First-principles data

HSE06@PBE run on MgCd4ZnS6 (P3m1), (10-10) plane strained biaxially by +2.4% finished: theoretical band gap = 2.11 eV
HSE06@PBE run on BaSrMg4P4 (P-3m1) finished: theoretical band gap = 1.89 eV
r2SCAN+rVV10 run on SiGe (P-6m2), +2.4% biaxial strain in the (10-10) plane, other dimensions held (remark: doubtful: so small a gap may close between the k-points) finished: theoretical band gap = 0.05 eV; vs lab value: Si0.5Ge0.5 (alloy, amorphous): optical gap 1.45 eV (film, hydrogenated a-Si,Ge:H, about 50 at.% Ge, glow discharge, Tauc plot)
vdW-DF-cx run on Cd4S2SeTe (Cm), -3% biaxial strain in the (001) plane finished: theoretical band gap = 0.21 eV
B3LYP run on wurtzite HgTe (P63mc), started as Cmc21 finished: theoretical band gap = 0.50 eV; vs lab value: HgTe (phase not stated): band gap 0.0 eV (zero-gap material)
HSE06@PBE run on rock-salt NaI, (001) plane strained biaxially by +1.2% finished: theoretical band gap = 4.59 eV; vs lab value: unstrained NaI (Fm-3m): band gap 5.9 eV
PBE0 run on LuPO4 (P6222) finished: theoretical band gap = 7.93 eV; vs lab value: LuPO4 (I41/amd): band gap 8.3 eV
WC run on SnSi5 (P3m1), +3.6% shear strain between [0001] and [11-20] finished: theoretical band gap = 0.00 eV
PBEsol run on Al2Cu (C2/m), (001) plane strained biaxially by +0.5% finished: theoretical band gap = 0.00 eV; vs lab value: unstrained Al2Cu (Al2Cu type, I4/mcm): band gap 0 eV (a metal, no gap)
AM05 run on Rb4SnO4 (P-1), [100] axis strained by +3%, remaining dimensions unchanged finished: theoretical band gap = 2.15 eV
r2SCAN+SOC run on SnO (F-43m) finished: theoretical band gap = 0.00 eV; vs lab value: SnO (P4/nmm): band gap 0.7 eV (indirect, approximate)
HSE06 run on B1 NaBr, +4.5% biaxial strain in (001), no Poisson relaxation finished: theoretical band gap = 5.16 eV; vs lab value: unstrained NaBr (rock-salt, Fm-3m): band gap 7.5 eV (approximate)
HSE06@PBE run on ordered W0.5Mo0.5S2, 2D sheet, isotropic in-plane strain of +2% finished: theoretical band gap = 1.83 eV
rVV10 run on Ru2RhCo (P2/m), +3.38% [100]/[010] shear strain finished: theoretical band gap = 0.00 eV
HSEsol run on ZnGa2PbO6 (P-6m2) finished: theoretical band gap = 0.00 eV
vdW-DF-C09 run on BaMnCoAs2 (I-4m2) (remark: doubtful) finished: theoretical band gap = 0.00 eV